Computed values

tetragonal Ti2NbSi2 [P4/mbm]
functional: r²SCAN
line resistivity at 8 nm linewidth and 300 K (square cross-section, r2SCAN with any spin-orbit coupling correction): 33.3 μΩ-cm
τ_Drude (300 K, r2SCAN, SOC-corrected where applicable): 20.8 fs
Ziman resistivity ρe-ph at T = 77 K (r²SCAN plus SOC correction, if any): 1.63 μΩ-cm
plasma energy ħω_p calculated with r2SCAN, including any SOC shift: 3.50 eV
phonon-limited TCR at 300 K (r2SCAN, including any SOC correction): 0.412 % per K
electrical resistivity anisotropy ratio (max/min): 1.42

tetragonal Sc5GeS4 [I4/m]
functional: r²SCAN
line resistivity at 8 nm linewidth and 300 K (square cross-section, r2SCAN with any spin-orbit coupling correction): 33.7 μΩ-cm
τ_Drude (300 K, r2SCAN, SOC-corrected where applicable): 8.6 fs
Ziman resistivity ρe-ph at T = 77 K (r²SCAN plus SOC correction, if any): 2.81 μΩ-cm
plasma energy ħω_p calculated with r2SCAN, including any SOC shift: 4.81 eV
phonon-limited TCR at 300 K (r2SCAN, including any SOC correction): 0.381 % per K
electrical resistivity anisotropy ratio (max/min): 1.07